Simulation summary

Crystal; Space group; System; Method; Remark; Fault energy [mJ/m²]
Ti; P63/mmc; extrinsic stacking fault on (0001); RPBE on r2SCAN geometries; not checked against measurements; 416
intrinsic SF on (111) in random-alloy ZB Cd₀.₅Mg₀.₅Te; -; neglecting segregation; r2SCAN; this method missed its lab check; 3.3
gallium arsenide (GaAs); F4̄3m; (111) intrinsic stacking fault, 2×10²⁰ e⁻/cm³ in the conduction band; PBEsol on r2SCAN geometries; not checked against measurements; 48.4
cadmium selenide (CdSe); P6₃mc; (112̄0) inversion domain boundary with the IDB* structure, with an in-plane translation away from the ideal structure; LDA on r2SCAN geometries; not checked against measurements; 129
silicon carbide (SiC); P6₃mc; (101̄0) inversion domain boundary with the IDB* structure; LDA on r2SCAN geometries; not checked against measurements; 496
InAs; F-43m; intrinsic stacking fault on (111), with 2×10²⁰ free holes per cm³; PBEsol on r2SCAN geometries; not checked against measurements; 31.5
boron nitride (BN); F4̄3m; (111) coherent twin boundary, rotational twin, 2% biaxial compressive strain in-plane; r2SCAN; not checked against measurements; 64.9
aluminum arsenide (AlAs); F4̄3m; (111) intrinsic stacking fault, short supercell; HSE06 on r2SCAN geometries; the same calculation in r2SCAN missed its lab check on alloys; 22.5
ZnTe; F-43m; intrinsic stacking fault on (111), with 10×10²⁰ free holes per cm³; HSE06 on r2SCAN geometries; "not checked against measurements; the cell has little or no gap"; 17.1
intrinsic SF on (111) in random-alloy ZB CdTe₀.₅Se₀.₅; -; neglecting segregation; r2SCAN; this method missed its lab check; 4.2
aluminum antimonide (AlSb); F4̄3m; (111) coherent twin boundary, rotation twin, +2% biaxial in-plane strain (tension positive); r2SCAN; not checked against measurements; 19.0
gallium antimonide (GaSb); F4̄3m; (111) intrinsic stacking fault, ε⊥ = +3% (tension positive), energies as enthalpies at the resulting constant normal stress; LDA on r2SCAN geometries; not checked against measurements; 40.9